{"formula": "Ba2SrWO6", "sg": "R-3", "case": "holes", "xc": "HSE06 + SOC", "Seebeck coefficient at room temperature and a carrier concentration of 1e+18 cm⁻³ [μV K⁻¹]": 812, "Seebeck coefficient at room temperature and a carrier concentration of 1e+19 cm⁻³ [μV K⁻¹]": 614, "Seebeck coefficient at room temperature and a carrier concentration of 1e+20 cm⁻³ [μV K⁻¹]": 415, "Seebeck coefficient at room temperature and a carrier concentration of 1e+21 cm⁻³ [μV K⁻¹]": 214}
{"formula": "ZnMn(CO3)2", "sg": "R-3", "xc": "r2SCAN+U", "V/N [Å^3/atom]": 10}